* Bi2Si2O7 (space group C2/m), substitutional arsenic impurity at the silicon site: HSE06 transition level ε(+1/-1) measured from the VBM 2.27 eV, transition level ε(+1/-1) measured down from the CBM 1.21 eV
* monazite-type yttrium orthophosphate, (010) surface, terminated by half a plane of O, with O beneath: r2SCAN surface energy γ 0.70 J/m^2
* InGa7Sb8 (indium gallium antimonide) (space group F-43m), (100) surface, terminated by half a plane of Ga, with 4 Sb beneath, from the bulk band edges: HSE06 electron affinity (EA) 3.94 eV
* LuNi0.5Rh0.5O3 (space group Pnma), random alloy: r2SCAN+U E_mix -12.8 meV per atom, solid-solution interaction parameter W -0.256 eV per shared site, net spin magnetic moment per atom 0.10 Bohr magnetons per atom, ρ_calc 9.31 g/cc, relative excess volume V^E/V_Vegard 1.6 %
* La2PS (space group P4/mmm), (100) surface, terminated by half a plane of LaS, with LaP beneath: r2SCAN+rVV10 displacement of surface lanthanum atoms away from the middle of the slab -0.23 angstrom, displacement of surface sulfur atoms away from the middle of the slab -0.08 angstrom
* Ca2MgAs2 (calcium magnesium arsenide) (space group Cmc21), substitutional lanthanum impurity at the calcium site, on the 4a site, fractional coordinates 0, 0.2, 0.34: r2SCAN+rVV10 with HSE06 band edges transition level ε(+1/0) measured from the VBM 1.87 eV, transition level ε(+1/0) measured down from the CBM 0.02 eV
* SrLaBi2S6 (strontium lanthanum bismuth sulfide) (space group P21/c), (010) surface, S-terminated, with S (out of BiS), Bi (out of BiS) and S beneath: r2SCAN+rVV10 calculated Eg,surf 0.00 eV
* HgZn3Te4 (space group Pmn21), V on Zn's site, site 2a at 0 0.83 0.5: r2SCAN+rVV10 with HSE06 band edges (remark: further charges may be stable) FWHM at 300 K of the luminescence from electron capture by a centre of charge +1 0.26 eV
* TlAgTe (space group Pnma), (001) surface, ending in Tl over Te, from the bulk band edges: r2SCAN+rVV10 electron affinity (EA) 3.36 eV
* TlIn3S5 (thallium indium sulfide) (space group C2/m), (001) surface, terminated by half a plane of In, with S beneath: r2SCAN surface energy γ 0.43 J/m^2
* cadmium telluride, (100) surface, terminated by half a plane of Cd, with Te beneath, from the bulk band edges: r2SCAN+rVV10 electron affinity (EA) 4.15 eV [observed: CdTe (cubic, F-43m): electron affinity 4.28 eV]
* hafnium titanate (space group I41/a), (112) surface, O-terminated, with 2 O beneath: r2SCAN occupied surface-state energy referenced to the valence band top 0.24 eV, average surface stress (fxx + fyy)/2 (positive in tension) 5.6 N/m
* KOH·4H2O (space group P21/c), (11-1) surface, ending in O over KH3, from the bulk band edges: r2SCAN+rVV10 ionization potential 6.58 eV
* Sr2SiTe2S2 (space group P21/m), (001) surface, Sr-terminated, with Te and 2 S beneath: r2SCAN+rVV10 average surface stress (fxx + fyy)/2 (positive in tension) 0.2 N/m
* hafnium disulphide (space group R-3m), substitutional niobium impurity at the hafnium site, at the allowed chemical potentials that minimize its formation energy: r2SCAN+rVV10 with HSE06 band edges defect formation energy at the valence band maximum (q = +1) -0.29 eV, defect formation energy at the valence band maximum (q = 0) 0.76 eV, defect formation energy at the valence band maximum (q = -1) 2.36 eV, defect formation energy at the valence band maximum (q = -2) 4.28 eV
* Sr3Cu2Zn2As4 (strontium copper zinc arsenide) (space group P-3m1), (10-11) surface, terminated by Sr (out of SrAs), with Cu, As (out of SrAs) and As beneath: r2SCAN displacement of surface strontium atoms away from the middle of the slab -0.26 angstrom